Computed values

With HISS, we obtain for a three-coordinate Ge site (all three neighbors Si) close to the interface in SiO2-covered unstrained Si0.75Ge0.25(001) (0.5 Å into the Si0.75Ge0.25 from interface 2, total charge 0, reaction: Ge-H → bare Ge + H in a nearby bond) (remark: one path at one site in one model; the products have a lower arrangement; the same calculation in HSE06 missed its lab check) a reaction energy, ΔE of 2.21 eV.
Calculations on Ag on Zn's site next to Sn on Zn's site in wurtzite ZnO (P63mc) (charge +2, spin 1/2, about C1 symmetry, nucleus: Zn with 4 O at 1.96 to 1.98 Å, 3.44 Å from the atom with the most spin) with DFT-HSE06 (remark: the isotropic part lacks core polarization) yield a ⁶⁷Zn Fermi contact parameter a of -6.02 MHz and an axial component (A∥ − A_iso)/2 of the ⁶⁷Zn hyperfine tensor of -0.66 MHz.
With B3LYP-D4/C-PCM with no outer waters, we obtain for the dication [Ru(C2H3N3)2(OH)(H2O)3]²⁺ in water (octahedral, doublet, ligand bound by 2 ring N, protonated at ring N ×2; ligand, in any protonation state: 1,2,4-triazole) a highest harmonic vibrational frequency of 3799 cm-1.
Calculations on a free-standing θ-Al2O3(001) slab (C2/m) with 6 cation layers (1 × (O → 2 Cl) on every face per 34 Å² cell, 2×1 surface cell, indices w.r.t. the 11.8 × 2.9 × 5.6 Å cell) with r²SCAN on r²SCAN+rVV10 geometries (remark: not checked against measurements) yield a total-energy change per oxygen atom of the bare film replaced by 2 Cl, with uptake of HCl and release of H2O (exothermic if negative) of -1.920 eV.